Calculated properties

Sn3SeTe2 in P-3m1 was studied in PBEsol, where its minimum optical phonon frequency ω_min at the Γ point (imaginary modes negative) equals 28.47 1/cm. Within MACE-MPA-0 (machine-learned potential), ZrSiS in P4/nmm (+1% biaxial strain in the (001) plane) is found to have a strain energy Es of 3.821 meV atom⁻¹ and a mean in-plane stress (negative in compression) of 3.588 GPa. Within PBE, LaBiAl2O6 in P4/mmm (remark: doubtful) is found to have a directionally averaged hole effective mass (harmonic mean) of 1.253 m₀. Within r2SCAN, ScTlSe2 in R-3m is found to have a calculated minimum direct band gap of 1.412 eV. Ca2TiVO6 in P4/mmm (at 3 GPa) was studied in r2SCAN (remark: doubtful), where its magnetic moment per atom equals 0.10 μB/atom. Li2TaNbO6 in C2 was studied in r2SCAN, where its electron effective mass equals 1.80 m₀. NbMoAs4 in Cm (-1.2% uniaxial strain parallel to [010]) was studied in PBEsol, where its density of electronic states g(E) within roughly 0.2 eV on either side of the Fermi level equals 0.454 states/eV per atom, its strain energy Es equals 1.045 meV atom⁻¹ and its uniaxial stress σ (positive in tension) equals -2.022 GPa. Within PET-OMat-S (machine-learned potential), TaWNi6 in P-6m2 is found to have a Voigt–Reuss–Hill shear modulus of 93.62 GPa, a VRH-averaged elastic modulus E of 248.0 GPa, a C11 of 388.3 GPa, a C12 of 190.8 GPa, a C13 of 143.8 GPa and a C33 of 390.1 GPa. Within r²SCAN+rVV10, cubic germanium selenide is found to have a Voigt–Reuss–Hill shear modulus of 49.03 GPa, a VRH-averaged elastic modulus E of 117.8 GPa, a C11 of 183.8 GPa, a C12 of 6.74 GPa, a C44 of 32.27 GPa and a Voigt-Reuss-Hill Poisson ratio ν_VRH of 0.202. wurtzite aluminum phosphide was studied in PW91, where its bulk modulus K equals 80 GPa. When AlP (F-43m) is measured, the bulk modulus is 95 GPa. KLaSiS4 in P21/m (+2.4% biaxial strain in the (001) plane, other dimensions held) was studied in PBEsol, where its strain energy Es equals 5.867 meV atom⁻¹ and its mean in-plane stress (negative in compression) equals 1.553 GPa. Sn5Ge3O8 in P4mm (33% unlike-species pairs, P4mm ordering) was studied in vdW-DF-cx (remark: doubtful: it includes the strain energy of another functional's geometry), where its ΔE relative to the Cm configuration equals -1.401 meV atom⁻¹. Within HSE06@PBE, wurtzite zinc selenide (biaxial ε∥ = -1.5%, (0001) plane) is found to have a calculated Eg of 2.42 eV. Experimentally, unstrained ZnSe (wurtzite, P63mc) has a band gap of 2.8 eV. La2TiRuO6 in P4/mmm was studied in PBE, where its calculated Eg equals 0.00 eV. potassium hexabromoselenate in Fm-3m (biaxial ε∥ = -0.5%, (001) plane) was studied in revPBE, where its calculated minimum direct band gap equals 1.889 eV. Within PBEsol, MgCdSeTe in Pmm2 (in the unit cell of MgZnSeTe) (remark: without LO-TO splitting) is found to have a highest phonon wavenumber at q = 0 (without LO–TO splitting) of 328 1/cm.